Calculations on a neutral Al vacancy in ScAlGe (P4/nmm) (24-atom cell) with HSE06 hybrid DFT yield an electronic DOS in a window of about ±0.4 eV centered on the Fermi energy of 0.396 states/eV per atom.
Calculations on Co2PtNi2Al3 (#65) with optB86b-vdW yield an electronic DOS in a window of about ±0.4 eV centered on the Fermi energy of 0.842 states/eV per atom.
With r2SCAN+D3(BJ)-ATM, we obtain for MgAg5Zn (P4/mmm) an electronic DOS in a window of about ±0.4 eV centered on the Fermi energy of 0.296 states/eV per atom.
Calculations on a neutral Sc monovacancy in Ba3Sc2TaO9 (#164) (supercell of 30 atoms) with MS-PBEl yield an electronic DOS in a window of about ±0.4 eV centered on the Fermi energy of 0.851 states/eV per atom.
Calculations on Cu3Al (#194) with DFT-LDA yield an electronic DOS in a window of about ±0.4 eV centered on the Fermi energy of 0.290 states/eV per atom.
With HISS, we obtain for Ti on the Y site in Mg3Y3Rh2Zn (#157) (substituted fraction x = 1/9) an electronic DOS in a window of about ±0.4 eV centered on the Fermi energy of 0.558 states/eV per atom.
Calculations on RuFe2Ga (#216) with AM05 yield an electronic DOS in a window of about ±0.4 eV centered on the Fermi energy of 1.033 states/eV per atom, a spin polarisation in the vicinity of the Fermi level of -10.45 % and a largest atomic spin magnetic moment of 2.641 μB.
Calculations on Hg on the In site (next to 2 Ir) in BaIrIn4 (#51) (substituted fraction x = 1/16) with DFT (PBEsol) yield an electronic DOS in a window of about ±0.4 eV centered on the Fermi energy of 0.421 states/eV per atom.
Calculations on YSc5C2 (#12) with DFT-LDA yield an electronic DOS in a window of about ±0.4 eV centered on the Fermi energy of 1.141 states/eV per atom.
With mBEEF, we obtain for HfTa2Nb2C5 (#166) an electronic DOS in a window of about ±0.4 eV centered on the Fermi energy of 0.282 states/eV per atom.
Calculations on Sr on the Ba site in Ba2Pt3ZnSi4 (#21) (substituted fraction x = 1/6) with r2SCAN meta-GGA yield an electronic DOS in a window of about ±0.4 eV centered on the Fermi energy of 0.426 states/eV per atom.
With r2SCAN+rVV10, we obtain for rutile vanadium(IV) oxide an electronic DOS in a window of about ±0.4 eV centered on the Fermi energy of 0.458 states/eV per atom, a spin polarisation in the vicinity of the Fermi level of 99.52 % and a largest atomic spin magnetic moment of 0.954 μB.
With DFT (PBEsol), we obtain for Ag on the Cu site (7-fold site) in Sc3Cu7Zn2 (#166) (4.76% Ag-doped) an electronic DOS in a window of about ±0.4 eV centered on the Fermi energy of 0.675 states/eV per atom.
With WC, we obtain for Sr substituting for In in AuIn2 (Fm-3m) (1 in 16) an electronic DOS in a window of about ±0.4 eV centered on the Fermi energy of 0.340 states/eV per atom.
Calculations on a neutral Ge-on-Ru antisite in Ca2RuNiGe2 (P-4m2) (24-atom cell) with DFT-LDA yield an electronic DOS in a window of about ±0.4 eV centered on the Fermi energy of 0.592 states/eV per atom.
Calculations on a neutral N interstitial in AgAl2Te4 (P-42m) (28-atom cell) with HSE03 yield an electronic DOS in a window of about ±0.4 eV centered on the Fermi energy of 0.325 states/eV per atom.